{"formula": "lithium mercury gallium selenide (LiHg2GaSe4)", "sg": "I-4, #82", "xc": "r²SCAN+rVV10", "average volume per atom [Å3/atom]": 25.6}
{"formula": "M-NdTaO4", "xc": "DFT-r2SCAN", "remark": "4f levels left out", "computed energy band gap [eV]": 4.61}
{"formula": "KAlSiS4", "sg": "I222, #23", "xc": "r²SCAN+rVV10", "G-modulus [GPa]": 15.2, "Young's modulus [GPa]": 37.3}
{"formula": "intermetallic LiMgInSn", "sg": "P4mm, #99", "xc": "DFT-r2SCAN", "r2SCAN resistivity of a square wire of width 8 nm at room temperature [μΩ·cm]": 11.3}
{"formula": "MnFeIr4", "sg": "P4/mmm", "xc": "DFT-r2SCAN", "ΔE_f [eV/atom]": -0.18}
{"formula": "cesium cobalt arsenide (CsCo2As2)", "sg": "I4/mmm, #139", "xc": "DFT-r2SCAN", "room-temperature resistivity [μΩ·cm]": 22.0}
{"formula": "half-Heusler TiFeSb", "xc": "r²SCAN, from the Fermi surface", "direction-averaged plasma frequency [eV]": 3.17}
{"formula": "NaBeBN2", "sg": "Fmmm, #69", "xc": "QSGW with the vertex", "quasiparticle band gap from QSGW including vertex corrections [eV]": 5.76, "E_g^dir (QSGW + vertex) [eV]": 6.08}